Calculated properties

formula  space group  system  theory  remark  result
Ti6Co7Al16  Fm-3m  neutral Co-on-Ti antisite, 29-atom cell  DFT-r2SCAN  -  DOS near E_F (about ±0.4 eV) 0.490 states/eV per atom
V2Ir3Al  P4/mmm  (110) surface, 5.9 Å film  DFT-HSE06  -  work function φ 4.9 eV
TiCr  P63/mmc, hexagonal  iron dopant on a chromium site (Fe_Cr), on 1 of 18 sublattice sites  DFT-PBEsol  -  DOS near E_F (about ±0.4 eV) 1.131 states/eV per atom
HgZn2Te3(0 1 0) surface  Cc, monoclinic  t_film = 13.2 Å  HSEsol  -  calculated energy band gap 1.8 eV
CaPd2Au4  I4/mmm, tetragonal  -  MACE-MPA-0 (machine-learned potential)  -  c44 20.77 GPa; ν_VRH 0.372; longitudinal acoustic velocity (polycrystalline average) 3.301 km s⁻¹; polycrystalline shear wave velocity 1.490 km s⁻¹; Debye temperature from elastic wave velocities 187.0 K
NbCrS5  P21/m, monoclinic  -  r2SCAN+rVV10  -  a 8.685 Å; b 3.392 Å; lattice constant c 9.888 Å; mass density 3.864 g/cc; nearest-neighbor distance averaged over all atoms 2.297 Å; conventional-cell β 115.8 degrees
Mg5Rh2Pt  Pbam  Co substituting for Pt, 1 in 4  DFT-PBEsol  -  DOS near E_F (about ±0.4 eV) 0.433 states/eV per atom
MgPt6Al  P4/mmm, tetragonal  -  MS-PBEl  -  DOS near E_F (about ±0.4 eV) 0.634 states/eV per atom
PrCd2(11-20) surface  P6/mmm, hexagonal  t_film = 10.2 Å  DFT-PBEsol  -  calculated energy band gap 0.0 eV
Be2Zn2CdSSe4  Imm2, orthorhombic  -  PET-OMat-S (machine-learned potential)  -  polycrystalline shear wave velocity 2.565 km s⁻¹; Debye temperature from elastic wave velocities 306.7 K
FeZn2(0 0 1) surface  Cmcm, orthorhombic  t_film = 8.4 Å  DFT-HSE06  doubtful: it includes the strain energy of another functional's geometry  γ_surf 1.2 J/m2
In2SeS  P63mc, hexagonal  free-standing 2D crystal, 1-layer  HSE06+D3  doubtful  EA 4.2 eV
Y2Co12P7  P-6, hexagonal  lanthanum dopant on an yttrium site (La_Y) (15-fold site), on 1 of 4 sublattice sites  DFT-PBEsol  -  DOS near E_F (about ±0.4 eV) 0.712 states/eV per atom; spin polarisation of the electronic states near the Fermi level -7.02 %; total magnetization of the cell 9.313 Bohr magnetons; largest atomic spin magnetic moment 0.712 Bohr magnetons
La4CoBi2  Cmmm  -  DFT-HSE06  -  incompressibility 45 GPa
Nb2Te3(1 0 0) surface  C2/m, monoclinic  t_film = 6.2 Å  DFT-r2SCAN  -  calculated energy band gap 0.0 eV
Hg4ZnSe2Te3(11-20) surface  R3m, rhombohedral  t_film = 6.6 Å  PET-MAD-S 1.6 (machine-learned potential)  -  γ_surf 0.2 J/m2
NiCu2Si  I-4m2  neutral Cu-on-Ni antisite, 32-atom cell, from the pure elements  r2SCAN+rVV10  -  E_f 0.5 eV
Y4Pd3Cu  Pmm2, orthorhombic  neutral yttrium monovacancy (V_Y) (next to 2 Cu and 5 Pd), pure-element reservoirs, 32-atom supercell  DFT-r2SCAN  doubtful  E_f 3.1 eV
BaScP(1 0 1) surface  P4/nmm, tetragonal  t_film = 7.8 Å  DFT-HSE06  doubtful: it includes the strain energy of another functional's geometry  γ_surf 0.9 J/m2
Ca2PdPtAu2Al4  Amm2, orthorhombic  -  DFT-PBEsol  -  average bond length from Pd to its 5 closest atoms 2.533 Å
Pb6Sn2Se3Te5  Amm2, orthorhombic  neutral antisite selenium on the lead sublattice (Se_Pb) (next to 5 Se and 1 Te), pure-element reservoirs, 32-atom supercell  LAK  doubtful: it includes the strain energy of another functional's geometry  E_f 2.5 eV
Ca3Mg3In2  P-62m, hexagonal  -  DFT-PBEsol  -  frequency of the lowest Γ-point optical mode (negative values denote imaginary frequencies) 68.78 1/cm
D022 NbPd3  I4/mmm  Si substituting for Pd (site 1 of 2), 6.67% Si  OFR2  -  DOS near E_F (about ±0.4 eV) 0.564 states/eV per atom
HfPt2Au  P4/mmm, tetragonal  -  DFT-PBEsol  -  c13 147.3 GPa; c33 399.8 GPa; c44 85.55 GPa; ν_VRH 0.347